Computed values

Formula  Method  Remark  Breaking Ni-Cl bond distance at the TS [Å]  r(Al···Cl) of the newly forming bond in the transition structure [Å]  Absolute value of the transition-state imaginary frequency, frozen slab [cm^-1]  net Bader charge of the adsorbate at the transition state [e]  Change in forward activation energy on including zero-point energy [eV]
reaction AlCl3* + NiCl2* → AlCl4* + NiCl* on the Al-terminated NiAl(100) surface  rev-vdW-DF2  close to its periodic image, so may depend on the cell's size  2.96  3.59  78  -3.98  -0.01